Simulation summary

transition-state theory on ωB97M-V//r2SCAN+rVV10 predicts that the reaction C6H5S* + H2 → PhSH + H* at a full inhibitor layer of benzenethiol (bound by PhSH + OH* → C6H5S* + H2O; 2.7 per nm²) on amorphous Al2O3 with 7.2 OH per nm² (1.11 nm² cell, gas at 10 Pa) (remark: r2SCAN+rVV10 missed its lab check on layers' densities and losses; a higher saddle may lie on the way; one patch of a glass that a learned potential made; the reference surface relaxed to a lower form; the slab has a lower form) has a log10 of the reverse rate constant in s⁻¹ (250 °C) of 6.8 and a log10 of the reaction probability per collision (250 °C) of -16.7.
transition-state theory on rev-vdW-DF2//r2SCAN+rVV10 predicts that the reaction Hf(NMe2)4 → C8H23HfN4* + H* (by C-H scission; Hf(NMe2)4 = tetrakis(dimethylamido)hafnium) at a full inhibitor layer of chlorotrimethylsilane (bound by SiMe3Cl → SiC3H8Cl* + ½ H2; 1.9 per nm²) on bare Ru(0001) (1.57 nm² cell, gas at 10 Pa) (remark: not checked against measurements; an unconfirmed saddle; other bonds change too; the inhibitors move aside, over an unknown barrier; with estimated vibrations) has a log10 of the reverse rate constant in s⁻¹ (250 °C) of 6.9 and a log10 of the reaction probability per collision (250 °C) of 0.0.
transition-state theory on rev-vdW-DF2//r2SCAN+rVV10 predicts that the reaction Hf(NMe2)4 → C8H23HfN4* + H* (by C-H scission; Hf(NMe2)4 = tetrakis(dimethylamido)hafnium) at a full inhibitor layer of methanethiol (bound by MeSH → CH3S* + ½ H2; 8.1 per nm²), less one molecule per cell, on bare W(110) (1.48 nm² cell, gas at 10 Pa) (remark: not checked against measurements; a product has no bond to the surface, and might desorb; an unconfirmed saddle; the reference layer relaxed to a lower form; with estimated vibrations) has a log10 of the reverse rate constant in s⁻¹ (250 °C) of -3.8.
transition-state theory on ωB97M-V//r2SCAN+rVV10 predicts that the reaction O-H* + MoCp2H2 → O-MoH(C5H5)2* + H2 (MoCp2H2 = bis(cyclopentadienyl)dihydridomolybdenum) on amorphous SiO<sub>2</sub> with 4.1×10¹⁴ OH/cm² (1.45 nm² cell, gas at 10 Pa) (remark: r2SCAN+rVV10 missed its lab check on sticking probabilities; a higher saddle may lie on the way; one patch of a glass that a learned potential made; the reference surface relaxed to a lower form; the slab has a lower form; the surface rearranged as it relaxed) has a log10 of the reverse rate constant in s⁻¹ (250 °C) of -0.8 and a log10 of the reaction probability per collision (250 °C) of -6.8.
transition-state theory on rev-vdW-DF2//r2SCAN+rVV10 gives the reaction RuCp2 → C10H9Ru* + H* (by C-H scission, on the surface's metal atoms; RuCp2 = bis(cyclopentadienyl)ruthenium) at a full inhibitor layer of 3-hexyne (bound by hexyne → C6H9* + ½ H2; 2.8 per nm²) on clean (100)-oriented TiN surface (1.78 nm² cell, gas at 10 Pa) (remark: not checked against measurements; a higher saddle may lie on the way; an unconfirmed saddle; with estimated vibrations) a log10 of the reverse rate constant in s⁻¹ (250 °C) of 7.1 and a log10 of the reaction probability per collision (250 °C) of -26.5.
transition-state theory on rev-vdW-DF2//r2SCAN+rVV10 predicts that the reaction F* + aniline → NHPh* + HF on a-HfO<sub>2</sub> with 6.7 F/nm² (1.19 nm² cell, gas at 10 Pa) (remark: this method missed its lab check on sticking probabilities; one patch of a glass that a learned potential made; the slab has a lower form) has a log10 of the reverse rate constant in s⁻¹ (250 °C) of 6.2 and a log10 of the reaction probability per collision (250 °C) of -14.2.
transition-state theory on rev-vdW-DF2//r2SCAN+rVV10 predicts that the reaction [C6H5N]H* + InMe3 → [C6H5N]InMe2* + CH4 (InMe3 = trimethylindium) at a full inhibitor layer of aniline (bound by aniline → C6H6N* + ½ H2; 2.6 per nm²) on pristine Mo(110) (1.54 nm² cell, gas at 10 Pa) (remark: not checked against measurements; with estimated vibrations) has a log10 of the reverse rate constant in s⁻¹ (250 °C) of -2.5 and a log10 of the reaction probability per collision (250 °C) of -12.9.
transition-state theory on HSE06-D3(BJ)//r2SCAN+rVV10 predicts that the reaction N-H* + MoF6 → N-MoF5* + HF on AlN(0001), with NH2 on three in four of the top Al atoms and NH3 on the rest (1.00 nm² cell, gas at 10 Pa) (remark: r2SCAN+rVV10 missed its lab check on sticking probabilities; a lower path may exist; a proton moves first, over the path's highest saddle; other bonds change too; the polar slab has an unscreened field) has a log10 of the reverse rate constant in s⁻¹ (250 °C) of 3.9 and a log10 of the reaction probability per collision (250 °C) of -6.9.